Computed values

KBiCrCl6 (C2/c); r2SCAN+U+rVV10; absolute value of eQV_zz/h at the bismuth nucleus: 118 MHz; highest pure quadrupole resonance frequency of bismuth: 19.6 MHz; electric field gradient Vzz at Cr: -7.59 ×10²¹ V/m²; ηQ(Cr): 0.03; absolute value of eQV_zz/h at the chromium nucleus: 27.5 MHz; highest pure quadrupole resonance frequency of chromium: 13.8 MHz